Computed values

We ran HISS on a substitutional O dopant in diamond (C) (net spin 1 μB at charge -1 and 0 μB at charge -2) (remark: such barriers missed their lab check, and real ones can be far lower) and found that its classical capture barrier from the configuration-coordinate curves (electron capture at charge -1) is 0.01 eV and its Marcus capture barrier (electron capture at charge -1) is 0.01 eV.
When a complex of a P-on-N substitution and a Ca-on-Ga substitution in GaN (net spin 0 μB at charge +3 and 1 μB at charge +2, in a metastable form at charge +3) is calculated with DD-r2SCAN (remark: it has rearranged away from the named sites; one charge is never the lowest (negative U); the same atoms are lower as another defect; such barriers missed their lab check, and real ones can be far lower), the classical capture barrier from the configuration-coordinate curves (hole capture at charge +2) is 0.03 eV and the Marcus capture barrier (hole capture at charge +2) is 0.03 eV.
We ran r²SCAN on a Te-on-O substitution in bixbyite In2O3 (space group Ia-3) (net spin 0 μB at charge +6 and 1 μB at charge +5, in a metastable form at charge +6) (remark: it has rearranged away from the named sites; a lower state was found; one charge is never the lowest (negative U); an unsure charge correction; one vibration describes it poorly; the host also self-traps holes; such barriers missed their lab check, and real ones can be far lower) and found that its classical capture barrier from the configuration-coordinate curves (hole capture at charge +5) is 0.28 eV.
When an Ag-on-Al substitution in α-Al2O3 (space group R-3c) (net spin 1 μB at charge +1 and 2 μB at charge 0) is calculated with DD-r2SCAN (remark: from an extrapolated curve; such barriers missed their lab check, and real ones can be far lower), the classical capture barrier from the configuration-coordinate curves (hole capture at charge 0) is 0.24 eV.
We ran DD-r2SCAN on Ti on Hf's site next to interstitial Li in monoclinic HfO2 (space group P21/c) (net spin 1 μB at charge +2 and 0 μB at charge +1) (remark: the same atoms are lower as another defect; the host also self-traps holes; from an extrapolated curve; such barriers missed their lab check, and real ones can be far lower) and found that its classical capture barrier from the configuration-coordinate curves (hole capture at charge +1) is 0.05 eV and its Marcus capture barrier (hole capture at charge +1) is 0.06 eV.
We ran HISS on a complex of an interstitial H atom and a substitutional Si dopant in Ge (net spin 0 μB at charge +1 and 1 μB at charge 0) (remark: one charge is never the lowest (negative U); from an extrapolated curve; such barriers missed their lab check, and real ones can be far lower) and found that its classical capture barrier from the configuration-coordinate curves (electron capture at charge +1) is 0.10 eV and its classical capture barrier from the configuration-coordinate curves (hole capture at charge 0) is 1.52 eV.
We ran HSE06 on B on C's site next to Mg on Si's site in 4H-SiC (space group P63mc) (on the quasi-cubic site of C and the quasi-cubic site of Si, net spin 0 μB at charge -1 and 1 μB at charge -2, in a metastable form at charge -1) (remark: such barriers missed their lab check, and real ones can be far lower) and found that its classical capture barrier from the configuration-coordinate curves (electron capture at charge -1) is 0.45 eV, its Marcus capture barrier (electron capture at charge -1) is 0.48 eV, its classical capture barrier from the configuration-coordinate curves (hole capture at charge -2) is 2.21 eV and its Marcus capture barrier (hole capture at charge -2) is 1.20 eV.
When a Rh-on-Hf substitution in ZrHfO4 (space group Pc) (net spin 1 μB at charge -2 and 0 μB at charge -3, in a metastable form at charge -2) is calculated with DD-r2SCAN (remark: the host also self-traps holes; from an extrapolated curve; such barriers missed their lab check, and real ones can be far lower), the classical capture barrier from the configuration-coordinate curves (hole capture at charge -3) is 2.27 eV.
We ran HISS on a Cu-on-Ti substitution in tetragonal TiSrO3 (space group I4/mcm) (net spin 1 μB at charge 0 and 2 μB at charge -1, in a metastable form at charge 0) (remark: may be a broken-symmetry spin state; the carrier changes its orbital on the way; depends on the cell's size; may include a distortion of the host itself; from an extrapolated curve; such barriers missed their lab check, and real ones can be far lower) and found that its classical capture barrier from the configuration-coordinate curves (electron capture at charge 0) is 0.95 eV, its Marcus capture barrier (electron capture at charge 0) is 1.20 eV and its Marcus capture barrier (hole capture at charge -1) is 0.06 eV.
We ran DD-r2SCAN on a complex of an O self-interstitial and an interstitial H atom in beta-Ga2O3 (space group C2/m) (net spin 1 μB at charge 0 and 0 μB at charge -1, in a metastable form at charge -1) (remark: one charge is never the lowest (negative U); such barriers missed their lab check, and real ones can be far lower) and found that its classical capture barrier from the configuration-coordinate curves (electron capture at charge 0) is 0.00 eV and its Marcus capture barrier (electron capture at charge 0) is 0.01 eV.
We ran HSE06 on a vacancy of Ca in CaF2 (space group Fm-3m) (net spin 0 μB at charge 0 and 1 μB at charge -1) (remark: a lower electronic state was found; one vibration describes it poorly; such barriers missed their lab check, and real ones can be far lower) and found that its classical capture barrier from the configuration-coordinate curves (hole capture at charge -1) is 0.35 eV and its Marcus capture barrier (hole capture at charge -1) is 0.36 eV.
When P on Si's site next to interstitial O in β-Si3N4 (space group P63/m) (net spin 0 μB at charge +1 and 1 μB at charge 0, in a metastable form at charge +1) is calculated with r²SCAN (remark: it has rearranged away from the named sites; the pair isn't bound at some charges; one vibration describes it poorly; one charge would lose its carrier to a band; such barriers missed their lab check, and real ones can be far lower), the classical capture barrier from the configuration-coordinate curves (hole capture at charge 0) is 0.84 eV.
When a complex of a Zn monovacancy and a Mg-on-Zn substitution in ZnGaInO4 (space group P2/m) (with its cations ordered, net spin 1 μB at charge -1 and 0 μB at charge -2) is calculated with HISS (remark: one charge is never the lowest (negative U); the carrier changes its orbital on the way; from an extrapolated curve; such barriers missed their lab check, and real ones can be far lower), the classical capture barrier from the configuration-coordinate curves (hole capture at charge -2) is 0.02 eV.
When an Ag-on-Ga substitution in GaAs (net spin 1 μB at charge -1 and 0 μB at charge -2) is calculated with r²SCAN (remark: from an extrapolated curve; such barriers missed their lab check, and real ones can be far lower), the classical capture barrier from the configuration-coordinate curves (hole capture at charge -2) is 0.82 eV.
We ran DD-r2SCAN on a Sb-on-Si substitution in sinoite (Si2N2O) (net spin 1 μB at charge -2 and 0 μB at charge -3, in a metastable form at charge -2) (remark: one charge is never the lowest (negative U); the same atoms are lower as another defect; such barriers missed their lab check, and real ones can be far lower) and found that its classical capture barrier from the configuration-coordinate curves (electron capture at charge -2) is 0.05 eV and its Marcus capture barrier (electron capture at charge -2) is 0.04 eV.
We ran r²SCAN on a vanadium-on-Y substitution in cubic Y2O3 (space group Ia-3) (on the Y site with 6 O neighbours at a mean 2.28 Å, net spin 0 μB at charge +2 and 1 μB at charge +1) (remark: the host also self-traps holes; such barriers missed their lab check, and real ones can be far lower) and found that its classical capture barrier from the configuration-coordinate curves (hole capture at charge +1) is 0.10 eV and its Marcus capture barrier (hole capture at charge +1) is 0.05 eV.